formula & space group & case & functional & remark & result \\
\hline
GaAl6P7 & R3m & - & PBEsol+D3(BJ) & - & average volume per atom 19.9 Å³ per atom \\
YPd2Al3 & P6/mmm, no. 191 & - & DFT (PBEsol) & without LO-TO splitting & top zone-centre optical mode 462 cm-1 \\
RhCuAl2 & P4/mmm, no. 123 & - & DFT (PBEsol) & - & ρ_calc 7.008 g/cm3; average nearest-neighbor distance 2.569 Å; unit-cell edge length a 4.188 Å; lattice parameter c 2.977 Å; average distance from the Cu site to its 8 nearest neighbors 2.569 Å \\
W3Ta2C5 & P-6m2, no. 187 & - & vdW-DF2 & - & average volume per atom 11.5 Å³ per atom \\
Cu6SeS3 & R3, no. 146 & - & vdW-DF3-opt2 & - & calculated electronic band gap 0.00 eV \\
ZrScRh10 & C2/m, no. 12 & - & PET-OMAD-S (machine-learned potential) & - & wavenumber of the lowest-lying optical phonon at the Brillouin zone centre (negative if imaginary) 92.01 cm-1 \\
Pt5ZnSe & P4/mmm, no. 123 & - & SevenNet-l3i5 (machine-learned potential) & - & bulk modulus B0 179 GPa \\
Pd2AuAl3 & P4/mmm, no. 123 & - & r2SCAN+rVV10 & - & ΔEf -0.70 eV atom⁻¹ \\
Hf2CN & Pmma & on the lattice of Nb2CN & DFT (r2SCAN) & - & D(E) averaged from about 0.2 eV below to about 0.2 eV above EF 0.244 states/eV per atom \\
KNa2Bi & Fm-3m, no. 225 & on the lattice of KNa2Sb & DFT (PBEsol) & - & arithmetic mean of the Voigt and Reuss shear moduli 15.02 GPa; VRH Young's modulus 36.96 GPa; elastic constant C11 35.87 GPa; elastic constant C12 16.37 GPa; elastic constant C44 20.06 GPa; Hill-averaged Poisson ratio 0.231 \\
CdSnBr6 & R-3 & - & BEEF-vdW & - & wavenumber of the lowest-lying optical phonon at the Brillouin zone centre (negative if imaginary) 34.33 cm-1 \\
AlIn3P2AsSb & P1, no. 1 & -1% uniaxial strain along [010] & TASK & - & calculated minimum direct band gap 1.572 eV \\
BaBe2As2 & I4/mmm, no. 139 & - & EV93 & - & conduction-band effective mass 0.50 mₑ \\
HgMg4Se2Te3 & R3m, no. 160 & - & DFT (PBEsol) & - & wavenumber of the lowest-lying optical phonon at the Brillouin zone centre (negative if imaginary) 18.34 cm-1 \\
Y2Cu3Si & R-3m, no. 166 & - & hybrid DFT (HSE06) & - & average volume per atom 17.1 Å³ per atom \\
Rb2TeCl6 & I4/m & - & DFT (LDA) & - & conduction-band effective mass 0.44 mₑ \\
Sc3Bi2Te & C2/m & - & DFT (r2SCAN) & - & D(E) averaged from about 0.4 eV below to about 0.4 eV above EF 0.496 states/eV per atom; highest Γ-point phonon frequency of the simulation cell 213.0 cm-1 \\
Ti2V3Fe & R-3m & - & PET-OMat-S (machine-learned potential) & - & ΔEf -0.15 eV atom⁻¹ \\
BaAu2Ga & R-3m & on the lattice of BaCu2Ga & DFT (PBEsol) & - & D(E) averaged from about 0.2 eV below to about 0.2 eV above EF 0.467 states/eV per atom; mean carrier speed at the Fermi energy 6.999 10⁵ m/s; unscreened plasma energy averaged over polarisation directions 5.936 eV; in-plane Drude plasma frequency 6.870 eV; (ρλ)_avg over directions 12.12 10⁻¹⁶ Ω m²; in-plane ρ0 × λ (⊥ c) 9.429 10⁻¹⁶ Ω m² \\
MgZn2N2 & P-3m1, no. 164 & - & DFT (PBEsol) & - & calculated minimum direct band gap 0.321 eV \\
4H-Ag & - & -1.2% uniaxial strain along [11-20] & HISS & - & D(E) averaged from about 0.2 eV below to about 0.2 eV above EF 0.231 states/eV per atom; mean carrier speed at the Fermi energy 15.42 10⁵ m/s; tension-positive uniaxial stress -0.862 GPa \\
WMoPt2 & Pmmm, no. 47 & on the lattice of WMoRh2 & hybrid DFT (HSE06) & - & D(E) averaged from about 0.2 eV below to about 0.2 eV above EF 0.694 states/eV per atom \\
HfZr4S3Se7 & P3m1 & - & rVV10 & - & wavenumber of the lowest-lying optical phonon at the Brillouin zone centre (negative if imaginary) 13.56 cm-1 \\
ZrNbO4F & P222_1, no. 17 & - & r2SCAN+rVV10 & doubtful: it includes the strain energy of another functional's geometry & ΔEf -3.32 eV atom⁻¹ \\
CaS2 & Immm & - & N12 & - & εs 12.2 \\
LaZrCo2 & P4/mmm, no. 123 & - & MACE-MPA-0 (machine-learned potential) & - & average volume per atom 18.8 Å³ per atom \\
ScPt2In & P4/mmm, no. 123 & - & DFT (r2SCAN) & without LO-TO splitting & top zone-centre optical mode 297 cm-1 \\
Nb5AlC2 & P-6m2, no. 187 & - & WC & - & D(E) averaged from about 0.2 eV below to about 0.2 eV above EF 0.605 states/eV per atom \\
Y2RhPd & Fm-3m, no. 225 & - & hybrid DFT (HSE06) & - & calculated electronic band gap 0.00 eV \\
CaAl2P2 & R-3m & - & N12-SX & - & conduction-band effective mass 0.35 mₑ \\
IrRhPt10 & I4/mmm, no. 139 & at 4.5 GPa & hybrid DFT (HSE06) & - & average volume per atom 14.7 Å³ per atom \\
ZrRuPdGa & I-4m2 & - & hybrid DFT (HSE06) & - & wavenumber of the lowest-lying optical phonon at the Brillouin zone centre (negative if imaginary) 139.7 cm-1 \\